| Crystal | Case | Theory | Remark | Result | experiment |
|---|---|---|---|---|---|
| interstitial oxygen in amorphous Ga2O3 | at a site where it rests at charge 0 as a peroxide ion, with O bonded to Ga at 2.07 Å, Ga at 2.08 Å, and O bonded to Ga at 1.92 Å, Ga at 1.96 Å | r2SCAN | a learned potential made the glass; not checked against measurements, and a related check on crystals missed; a single hole may be bound too weakly; one site in one model | effective two-electron correlation energy (U_eff) -0.54 eV | - |
| gas-phase dissociation AlH3(py)⁻ → AlH2(py)⁻ + H | py: pyridine | ωB97M-V//ωB97X-D3(BJ) | not checked against measurements; a ground state's spin is unsure; spin-contaminated | dissociation energy at 0 K 3.71 eV | - |
| (0001) surface of β-Si3N4 with 6.0 NH2 nm⁻² and 6.0 NH nm⁻² | etch step (*N)2(*NH)Si(NH2) + HCl(g) → (*N)(*NH)SiCl(NH2) + *NH (HCl breaking the Si-N back bond (to *N)), 1.50 nm² cell | RPBE//r2SCAN+rVV10 | not checked against measurements | E(product) − E(separated reactants) 0.95 eV | - |
| pristine surface of amorphous InGaZnO4 | surface Zn atom (bonded to 3 O, and to Cl of the adsorbate; 1.7 Å below the adsorbate-free surface's top heavy atom) beside reacted BCl3 (split into BCl2 (on O and Zn) and Cl (on Ga)), coverage 0.86 per nm² | PBEsol ΔSCF on r2SCAN+rVV10 geometries | its lab check passed, but had no case like this; one small patch, and a learned potential made the glass; other products may be lower | Zn 2p3/2 binding energy shift relative to the substrate peak 0.51 eV | - |
| amorphous indium-zinc oxide (5:1 In:Zn) | Zn atom (bonded to 4 O; 2.37 Å from the defect) at interstitial H (charge -1; as a hydroxyl; nearest metals Zn at 2.4 Å, Zn at 2.5 Å, In at 2.7 Å, In at 2.7 Å and In at 3.5 Å) | LAK on r2SCAN geometries | such values missed their lab check; a learned potential made the glass; it may ionize in a larger cell; metals trap two of the electrons, and in HSE06 such forms are almost never as stable as charge +1; includes a lasting rearrangement of the glass | ⁶⁷Zn quadrupole coupling constant (C_Q) -15.4 MHz | - |
| shorted FeCAP made of (111)-oriented Pca21 Hf0.5Zr0.5O2 and Ru(0001) electrodes | 6 cation planes thick, ordered alloy, hcp Ru strained to fit the film, abrupt single-domain model, polarization counted from cubic fluorite, polarized from bottom to top, with one O vacancy just above cation plane 5 from the bottom (by its place in the cubic fluorite), on a site that is threefold in the bulk, one per 45 Å², neutral cell, planes counted from the interface that the polarization points away from | r2SCAN+rVV10 | not checked against measurements | LDOS at E_F (cation plane 1) 0.092 per eV per cation; LDOS at E_F (cation plane 2) 0.0055 per eV per cation; LDOS at E_F (cation plane 3) 0.00032 per eV per cation; LDOS at E_F (cation plane 4) 0.00036 per eV per cation; LDOS at E_F (cation plane 5) 0.0084 per eV per cation; LDOS at E_F (cation plane 6) 0.14 per eV per cation | - |
| a Si dangling bond (backed by two Si and one O) near the interface of Al2O3 on Si(001) | 0.6 Å into the Si from interface 1, the upper (001) face of Si against Al2O3 | HSE06 | one site in one model; this method failed its lab check | E(+1/0) − E_V, with E_V of Si 0.58 eV; (+1/0) charge transition level below the CBM of Si 0.55 eV; thermodynamic transition level ε(+1/0) relative to the valence band maximum of amorphous Al2O3 2.77 eV; E_C − E_t (+1/0, a-Al2O3) 2.67 eV; E(0/-1) − E_V, with E_V of Si 0.94 eV; (0/-1) charge transition level below the CBM of Si 0.18 eV | - |
| isolated neutral Pt–Bi diatomic system | lowest electronic state found, relative to the separate atoms | scalar-relativistic LDA | not checked against measurements; lacks spin-orbit coupling, which matters here | V(r = 1.2 Å) 160.9 eV; V(r = 1.3 Å) 103.5 eV; V(r = 1.4 Å) 65.63 eV; V(r = 1.5 Å) 40.45 eV; V(r = 1.6 Å) 23.77 eV; V(r = 1.8 Å) 5.870 eV | - |
| non-crystalline In–Ga–Zn oxide with [In]:[Ga]:[Zn] = 1:4:1 | O atom (bonded to 2 In, 1 Ga and 1 Zn; 3.58 Å from the defect) at an O vacancy holding one H (charge +1; as H on metal; the missing O was bonded to 1 In and 2 Ga; nearest metals Ga at 1.7 Å, Ga at 1.9 Å, In at 2.2 Å, Ga at 3.4 Å and In at 3.4 Å) | HSE06 on r2SCAN geometries | such values missed their lab check; a learned potential made the glass | C_Q(¹⁷O) -3.79 MHz | - |
| insertion reaction TiCl4 + SiH2 → Ti(SiH2Cl)Cl3 in the gas phase | - | CCSD(T)//ωB97X-D3(BJ) | the same calculation in ωB97M-V missed its lab check on transition metals' reaction enthalpies | reaction enthalpy ΔH_r (298 K) -153.6 kJ mol⁻¹ | - |
| polar orthorhombic (Pca21) Hf0.5Zr0.5O2 with Y on 6.25% of the cation sites, Ce on 3.12% of the cation sites and compensating vacancies on 1.56% of the O sites | stress-free, one quasi-random Zr15Hf14Y2CeO63 cell, uniform polarization reversal with oxygen crossing the cation planes, through Pbcm | PBEsol | the same calculation in r2SCAN+rVV10 missed its lab check; real films switch at far lower fields | E_c,int from the path's maximum slope, forward direction 16.2 MV/cm; ideal coercive field from the steepest point of the switching energy profile, backward 19.5 MV/cm | - |
| reaction Ni(iPr-amd)* → Ni(CH3CH(CH3)NC(CH3)NC(CH3)CH3)* + H* on Ni-terminated δ-Ni2Si(100) (axes b < a < c) | iPr-amd: N,N'-diisopropylacetamidinate | r2SCAN+rVV10//rev-vdW-DF2 | the same calculation in rev-vdW-DF2 missed its lab check | forward activation barrier from the adsorbed reactant 0.62 eV | - |
| non-crystalline In–Ga–Zn oxide with [In]:[Ga]:[Zn] = 2:1:1 | O atom (neighbours Ga at 2.08 Å (which has 4 O), In at 2.10 Å (5 O), In at 2.14 Å (5 O), In at 2.35 Å (6 O); 2.44 Å from the defect) at an O vacancy holding two H (charge +1; as two H on metals; the missing O was bonded to 1 In, 1 Ga and 1 Zn; nearest metals Zn at 1.7 Å, Ga at 2.0 Å, In at 2.3 Å, Ga at 2.8 Å and Zn at 3.6 Å) | HSE06 on r2SCAN geometries | a learned potential made the glass; the structure isn't a minimum in HSE06; this form is never the stable one in HSE06 | local s spin magnetization inside the PAW sphere 0.003 electrons; p-electron spin moment of the atom within its PAW sphere 0.056 electrons | - |
| zinc-blende gallium monoarsenide | S(As) | DD-RSH-CAM + a hydrogenic model with r2SCAN's band mass | spin-orbit coupling matters here, and is left out; this method missed its lab check | ε(+1/0) − E_v 1.57 eV; E_c − ε(+1/0) 0.00 eV | GaAs (F-43m): defect level below the conduction band = 0.006 eV (for S, simple donor); GaAs (zincblende, F-43m): defect level below the conduction band = 0.00589 eV (for S, donor) |
| coherently strained Os on Fe(100) | 2 monolayers | r2SCAN+rVV10 | - | work function, φ 5.30 eV; nearest-neighbour distance between first-layer atoms and substrate Fe atoms 2.63 angstrom; mean Bader charge per first-layer atom -0.26 e; top-layer spin magnetic moment per atom (Hirshfeld, absolute value) 0.71 μ_B; top-layer d-band centroid relative to the Fermi energy -1.54 eV | - |
| β-ZrF4 (100) surface | ligand transfer F* + SiHCl(CH3)2 → Cl* + SiHF(CH3)2, which hands Cl to a top Zr atom (originally bonded to 6 F), 1.54 nm² cell | transition-state theory on HSE06-D3(BJ)//r2SCAN+rVV10 | r2SCAN+rVV10 missed its lab check on barriers | log10 of the reaction rate per free site (s⁻¹) from the gas at 1 Torr and 150 °C -0.9; log10 of the reaction rate per free site (s⁻¹) from the gas at 1 Torr and 250 °C -0.8; log10 of the reaction rate per free site (s⁻¹) from the gas at 1 Torr and 350 °C -0.6; log10(k/s⁻¹) from the adsorbed state at 150 °C 1.3; log10(k/s⁻¹) from the adsorbed state at 250 °C 3.3; log10(k/s⁻¹) from the adsorbed state at 350 °C 4.7 | - |